First-principles data

1. monoclinic Ga2O3, complex of a Ge-for-Ga substitution and a Ga-site vacancy (Ge(Ga)–V(Ga)), charge -1, spin 1/2, on the Ga site with 4 O at a mean 1.84 Å and the Ga site with 4 O at a mean 1.84 Å, about Cs symmetry, nucleus: Ga with 6 O at 1.91 to 2.12 Å, 2.01 Å from the atom with the most spin: HSE (remark: this charge is never the stable one; the isotropic part lacks core polarization) principal ⁶⁹Ga hyperfine value (smallest in size) -77.8 MHz, principal ⁶⁹Ga hyperfine value (middle in size) -79.4 MHz, principal ⁶⁹Ga hyperfine value (largest in size) -80.5 MHz
2. wurtzite GaN [P6_3mc], Ga-site vacancy (V(Ga)), charge -1, spin 1, about Cs symmetry, nucleus: Ga with 4 N at 1.87 to 2.01 Å, 4.68 Å from the atom with the most spin: HSE (remark: the isotropic part lacks core polarization) principal ⁶⁹Ga hyperfine value (smallest in size) -4.91 MHz, principal ⁶⁹Ga hyperfine value (middle in size) -6.07 MHz, principal ⁶⁹Ga hyperfine value (largest in size) -6.45 MHz
3. InGaZnO4 [P2/m], complex of an Al-for-Ga substitution and a Zn antisite on the Ga site (Al(Ga)–Zn(Ga)), Ga and Zn ordered in rows, charge 0, spin 1/2, about Cs symmetry, nucleus: Ga with 5 O at 1.88 to 2.19 Å, 4.06 Å from the atom with the most spin, mean of 2 alike: HSE (remark: the isotropic part lacks core polarization) principal ⁶⁹Ga hyperfine value (smallest in size) -3.59 MHz, principal ⁶⁹Ga hyperfine value (middle in size) -4.18 MHz, principal ⁶⁹Ga hyperfine value (largest in size) -4.55 MHz
4. zinc blende GaAs, native As interstitial (As(i)), charge 0, spin 1/2, about Cs symmetry, nucleus: Ga with 4 As at 2.44 to 2.46 Å, 5.6 Å from the atom with the most spin, mean of 2 alike: HSE (remark: the isotropic part lacks core polarization) principal ⁶⁹Ga hyperfine value (smallest in size) 27.9 MHz, principal ⁶⁹Ga hyperfine value (middle in size) 28.3 MHz, principal ⁶⁹Ga hyperfine value (largest in size) 39.9 MHz
5. zinc blende GaP, complex of a Ga-site vacancy and a P-site vacancy (V(Ga)–V(P)), charge -1, spin 1/2, about Cs symmetry, nucleus: Ga with 4 P at 2.36 to 2.38 Å, 3.73 Å from the atom with the most spin, mean of 2 alike: HSE (remark: this charge is never the stable one; the isotropic part lacks core polarization) principal ⁶⁹Ga hyperfine value (smallest in size) 38.4 MHz, principal ⁶⁹Ga hyperfine value (middle in size) 39.2 MHz, principal ⁶⁹Ga hyperfine value (largest in size) 44.8 MHz